Simulation summary

Task: estimate the DFT-r2SCAN result for Al on Si's site next to interstitial C in 4H-SiC in P63mc (4H polytype, charge -1, Cs symmetry, atom: the defect's C, with 1 C, 2 Si and 1 Al as neighbours).
Answer: single-atom spring constant k_max along the stiffest direction with all other atoms clamped 64.1 eV/Å², middle eigenvalue of the on-site force-constant matrix with all other atoms held fixed 21.3 eV/Å² and on-site IFC (softest axis, other atoms fixed) 12.7 eV/Å²

Task: estimate the harmonic transition-state theory on RPBE//rev-vdW-DF2 result for IrHCl2(a) → IrCl2(a) + H(a) on the Ir(111) facet.
Answer: decadic logarithm of the forward rate coefficient in s⁻¹ at 200 °C 9.4, decadic logarithm of the forward rate coefficient in s⁻¹ at 300 °C 10.1 and decadic logarithm of the forward rate coefficient in s⁻¹ at 400 °C 10.6

Task: estimate the DLPNO-CCSD(T)/CBS//B3LYP-D4 plus ωB97M-V/SMD solvation result for the aqueous reaction HF + Ge(OH)3(OGe(OH)3) → GeF(OH)3 + Ge(OH)4 (undissociated molecules at 1 mol/L in pure water, no explicit solvent) (remark: checked against only a few measurements; the continuum hydrates HF too weakly).
Answer: Gibbs free energy of reaction at 25 °C -25.0 kJ/mol

Task: estimate the rev-vdW-DF2 result for substitutional Mg on the Rh site 0.8 Å below the Si-terminated (011) surface of MnP-type RhSi (b < a < c setting, Mg relaxes off-site).
Answer: Mg height above the topmost atoms of the clean surface 0.27 Å, Mg off-centering distance 1.08 Å, shortest d(Mg–Si) 2.62 Å, shortest d(Mg–Rh) 2.71 Å, partial charge on Mg from Bader analysis 1.45 e and largest shift in a host atom's position 0.36 Å

Task: estimate the HSE06 ΔSCF on r2SCAN+rVV10 geometries result for an O atom (bonded to C and Hf, and to Si of the surface) of intact adsorbed Hf(MeCp)2Me(OMe) on dried amorphous SiO2, with strained, exposed Si and 1.4 free OH per nm² (coverage 0.69 per nm²) (remark: not checked against measurements; one small patch, and a learned potential made the glass; the surface is metastable, as it has a lower form).
Answer: core-level O 1s binding-energy shift (relative to O bonded to C and Hf in gaseous Hf(MeCp)2Me(OMe)) 2.00 eV

Task: estimate the HSE06 + transition-state theory with a kT/h prefactor result for an O vacancy near the interface of amorphous HfO2 on amorphous InGaZn4O7 (5.5 Å into the amorphous HfO2 from interface 2, total charge +2, reaction: H in the O vacancy + H on a nearby anion → the vacancy + H2) (remark: one path at one site in one model; the H2 is bound to the site; more than one step, with one saddle converged; not checked against measurements).
Answer: log10 of the ZPE-corrected reverse rate constant in s⁻¹ at 125 °C 9.4 and log10 of the ZPE-corrected reverse rate constant in s⁻¹ at 400 °C 11.1

Q: What does r2SCAN+rVV10 give for the reaction Si-H + H2 → Si-H + H2 of one molecule with one Si-H bond in amorphous hydrogenated silicon carbide (a-SiC:H) containing 42 at.% hydrogen (Si40C44H60 model) (single 1.48 Å bond chosen as typical, d(Si–H) = 1.48 Å and d(Si–C) = 1.85, 1.87, 1.89 Å at the attacked Si, leaving H coordinated to 1 Si) (remark: the glass is a bond-switching model; an exchange, so it measures only a rearrangement of the glass)?
A: The vibrational zero-point term in the reaction energy (starting from the free molecule and the gas-free glass, ending with the by-product as free gas) is 0.00 eV.

Q: What does r2SCAN-D4/SMD//B3LYP-D4 with 12 explicit outer waters give for the aqueous equilibrium [Ni(SO4)(H2O)5] + SO4²⁻ ⇌ [Ni(SO4)2(H2O)4]²⁻ + H2O (ligand, in any protonation state: sulfate) (remark: the same calculation in ωB97M-V/SMD missed its lab check; the method's mean absolute error on like measurements is 1.9 log units; a structure keeps a stray imaginary mode)?
A: The log₁₀ K_bind (25 °C) is 1.7.

Q: What does r2SCAN + Boltzmann transport with a constant mean free path give for W2As3 in C2/m (r²SCAN geometry, b < c < a setting) (remark: not checked against measurements)?
A: The transverse orbital magnetoresistance ratio averaged over three axes for field times mean free path of 100 T nm is 2.2 %, the transverse orbital magnetoresistance ratio averaged over three axes for field times mean free path of 1000 T nm is 74 %, the longitudinal orbital magnetoresistance Δρ/ρ at Bℓ = 100 T nm, averaged over three axes is 1.2 % and the longitudinal orbital magnetoresistance Δρ/ρ at Bℓ = 1000 T nm, averaged over three axes is 31 %.

Q: What does DFT-r2SCAN give for Hf0.5Zr0.5O2:Ta,N (antipolar Pbca, Ta = 3.12% of cations, N = 1.56% of anions) (unstressed, disorder represented by a single Zr16Hf15TaO63N quasirandom cell) (remark: not checked against measurements)?
A: The shortest lattice parameter of the pseudocubic cell is 5.023 Å, the intermediate pseudocubic lattice parameter is 5.079 Å and the pseudocubic long-axis length is 5.245 Å.

Task: estimate the DFT-r2SCAN result for an In atom (with a share of the trapped electrons; neighbours O at 2.13, 2.18, 2.21, 2.22 and 2.62 Å; nearest metal In at 2.93 Å; 2.56 Å from the defect) at interstitial H (charge -1; as a hydroxyl; nearest metals Zn at 2.5 Å, In at 2.6 Å, In at 2.7 Å, Zn at 2.8 Å and In at 2.8 Å) in a-In-Zn-O (cation ratio In:Zn = 1:1) (remark: such values missed their lab check, which had only other elements; a learned potential made the glass; it may ionize in a larger cell; metals trap two of the electrons, and in HSE06 such forms are almost never as stable as charge +1; includes a lasting rearrangement of the glass; the sign means little, as η is near 1).
Answer: ¹¹⁵In quadrupolar coupling constant C_Q -237 MHz and quadrupolar asymmetry 0.85

Q: What does RPBE//rev-vdW-DF2 give for the surface reaction SiI* + H* → HI* + Si* on the Si-terminated NiSi2(111) surface (remark: not checked against measurements)?
A: The reaction energy with each species adsorbed separately is 0.85 eV.